We ran DFT (r2SCAN) on CaZnAg4 (F-43m) (on the lattice of CaMgAg4) and found that its electronic density of states near the Fermi level (within about 0.2 eV) is 0.466 states/eV per atom, its Drude ħω_p (rms average over x, y and z) is 5.830 eV and its ⟨ρλ⟩ (orientational average) is 11.81 10⁻¹⁶ Ω m².
We ran r2SCAN+SOC on tetragonal LiPtTi4 (#123) and found that its electronic density of states near the Fermi level (within about 0.2 eV) is 0.543 states/eV per atom.
We ran r2SCAN+SOC on In4AlN2As3 (R3m) (on the lattice of Ga4AlN2As3) and found that its electronic density of states near the Fermi level (within about 0.2 eV) is 0.092 states/eV per atom.
We ran DFT-LDA on rhombohedral Au3Sr2Ge (#166) and found that its electronic density of states near the Fermi level (within about 0.2 eV) is 0.402 states/eV per atom.
We ran hybrid DFT (HSE06) on orthorhombic CoRhMo2 (#47) and found that its electronic density of states near the Fermi level (within about 0.2 eV) is 0.402 states/eV per atom and its mean magnitude of the group velocity on the Fermi surface is 6.980 10⁵ m/s.
When trigonal Pd2LaEuSb2 (#164) is calculated with DFT (PBEsol), the electronic density of states near the Fermi level (within about 0.2 eV) is 1.865 states/eV per atom, the spin polarization P close to the Fermi level is 81.83 %, the G_VRH is 29.01 GPa, the E_Hill is 77.04 GPa, the C11 is 152.2 GPa and the C12 is 104.6 GPa.
When cubic Hf3Te (#223) is calculated with SCAN+rVV10, the electronic density of states near the Fermi level (within about 0.2 eV) is 1.027 states/eV per atom.
When CdP2 (P-3m1) is calculated with DFT-LDA, the electronic density of states near the Fermi level (within about 0.2 eV) is 0.159 states/eV per atom and the mean magnitude of the group velocity on the Fermi surface is 6.289 10⁵ m/s.
When tetragonal CoV5 (#123) is calculated with r2SCAN+rVV10, the electronic density of states near the Fermi level (within about 0.2 eV) is 1.038 states/eV per atom.
We ran DFT (PBEsol) on monoclinic VTa2NbC2 (#6) and found that its electronic density of states near the Fermi level (within about 0.2 eV) is 0.377 states/eV per atom, its G_VRH is 116.4 GPa, its E_Hill is 301.6 GPa, its Drude ħω_p (rms average over x, y and z) is 2.896 eV, its ⟨ρλ⟩ (orientational average) is 22.95 10⁻¹⁶ Ω m² and its νH is 0.296.
We ran N12 on SrGa3Al4 (P4/mmm) and found that its electronic density of states near the Fermi level (within about 0.2 eV) is 0.238 states/eV per atom.
When trigonal HgSbAs (#156) is calculated with rev-vdW-DF2, the electronic density of states near the Fermi level (within about 0.2 eV) is 0.281 states/eV per atom, the mean magnitude of the group velocity on the Fermi surface is 7.701 10⁵ m/s, the G_VRH is 13.42 GPa, the E_Hill is 33.90 GPa, the C11 is 61.99 GPa and the C12 is 10.90 GPa.
When Ti2Ag (I4/mmm) is calculated with WC, the electronic density of states near the Fermi level (within about 0.2 eV) is 0.706 states/eV per atom and the mean magnitude of the group velocity on the Fermi surface is 3.268 10⁵ m/s.
When ScFe2In (Fm-3m) is calculated with HSE03, the electronic density of states near the Fermi level (within about 0.2 eV) is 0.818 states/eV per atom, the spin polarization P close to the Fermi level is -56.95 % and the largest local spin magnetic moment μ_spin is 3.154 μB.
We ran LDA (VWN) on orthorhombic MoNbSi (#46) and found that its electronic density of states near the Fermi level (within about 0.2 eV) is 0.842 states/eV per atom.
We ran DFT (PBEsol) on tetragonal PdV2 (#129) (under 4 GPa pressure) and found that its electronic density of states near the Fermi level (within about 0.2 eV) is 0.866 states/eV per atom.
We ran DFT (PBEsol) on orthorhombic Ni2HfLa (#38) and found that its electronic density of states near the Fermi level (within about 0.2 eV) is 0.760 states/eV per atom, its mean magnitude of the group velocity on the Fermi surface is 3.479 10⁵ m/s, its G_VRH is 29.66 GPa, its E_Hill is 80.23 GPa, its Drude ħω_p (rms average over x, y and z) is 4.057 eV and its ⟨ρλ⟩ (orientational average) is 12.70 10⁻¹⁶ Ω m².
When MoP (P-6m2) (-3% biaxial strain in the (11-20) plane) is calculated with HSE03, the electronic density of states near the Fermi level (within about 0.2 eV) is 0.329 states/eV per atom, the mean magnitude of the group velocity on the Fermi surface is 7.104 10⁵ m/s, the elastic strain energy is 43.40 meV per atom and the mean biaxial stress (tension positive) is -16.53 GPa.
We ran WC on Hf2AlC (R3m) and found that its electronic density of states near the Fermi level (within about 0.2 eV) is 0.298 states/eV per atom and its mean magnitude of the group velocity on the Fermi surface is 5.274 10⁵ m/s.
We ran rev-vdW-DF2 on orthorhombic AlCuSc2 (#38) and found that its electronic density of states near the Fermi level (within about 0.2 eV) is 0.953 states/eV per atom and its mean magnitude of the group velocity on the Fermi surface is 2.579 10⁵ m/s.
When Zr2MoPd (P4/mmm) is calculated with DFT (r2SCAN), the electronic density of states near the Fermi level (within about 0.2 eV) is 0.612 states/eV per atom, the mean magnitude of the group velocity on the Fermi surface is 4.007 10⁵ m/s, the Drude ħω_p (rms average over x, y and z) is 4.299 eV, the intraband plasma energy for polarisation parallel to the basal plane is 4.366 eV, the c-axis Drude plasma frequency is 4.164 eV and the ⟨ρλ⟩ (orientational average) is 13.54 10⁻¹⁶ Ω m².
When PtNiGe2Si2 (R-3m) (+2.4% uniaxial strain along [0001], other dimensions held) is calculated with HISS, the electronic density of states near the Fermi level (within about 0.2 eV) is 0.254 states/eV per atom, the elastic strain energy is 5.360 meV per atom and the σ_uniaxial (tensile > 0) is 4.289 GPa.
We ran hybrid DFT (HSE06) on tetragonal Zn4Ti2La (#139) and found that its electronic density of states near the Fermi level (within about 0.2 eV) is 0.466 states/eV per atom.
When tetragonal PtRhMo2 (#123) is calculated with SCAN, the electronic density of states near the Fermi level (within about 0.2 eV) is 0.614 states/eV per atom and the mean magnitude of the group velocity on the Fermi surface is 5.057 10⁵ m/s.
We ran hybrid DFT (HSE06) on tetragonal In5IrLa (#123) and found that its electronic density of states near the Fermi level (within about 0.2 eV) is 0.317 states/eV per atom.
We ran HISS+SOC on tetragonal GaRh2B2 (#139) and found that its electronic density of states near the Fermi level (within about 0.2 eV) is 0.224 states/eV per atom.
When tetragonal Al3NiCoRu (#99) (+2% (001) biaxial strain) is calculated with hybrid DFT (HSE06), the electronic density of states near the Fermi level (within about 0.2 eV) is 0.198 states/eV per atom, the elastic strain energy is 11.55 meV per atom and the mean biaxial stress (tension positive) is 7.553 GPa.
We ran DFT (r2SCAN) on NiAg2 (I4/mmm) (remark: doubtful: the average over energy may be far from the value at the Fermi level itself, and can even change the other way) and found that its electronic density of states near the Fermi level (within about 0.2 eV) is 0.670 states/eV per atom and its mean magnitude of the group velocity on the Fermi surface is 4.546 10⁵ m/s.
We ran r2SCAN+rVV10 on TaNi2P2 (P-3m1) and found that its electronic density of states near the Fermi level (within about 0.2 eV) is 0.514 states/eV per atom, its Drude ħω_p (rms average over x, y and z) is 5.059 eV, its intraband plasma energy for polarisation parallel to the basal plane is 4.761 eV, its c-axis Drude plasma frequency is 5.606 eV, its ⟨ρλ⟩ (orientational average) is 10.11 10⁻¹⁶ Ω m² and its ab-plane ρ × λ is 11.18 10⁻¹⁶ Ω m².
When L12 TiPt3 (Pm-3m) (+2% uniaxial strain along [111]) is calculated with WC, the electronic density of states near the Fermi level (within about 0.2 eV) is 0.450 states/eV per atom and the mean magnitude of the group velocity on the Fermi surface is 2.456 10⁵ m/s.
We ran DFT-LDA on tetragonal HfY2P3 (#139) and found that its electronic density of states near the Fermi level (within about 0.2 eV) is 0.241 states/eV per atom.
We ran DFT (PBEsol) on CaBiN (Pmmn) (remark: doubtful) and found that its electronic density of states near the Fermi level (within about 0.2 eV) is 0.160 states/eV per atom.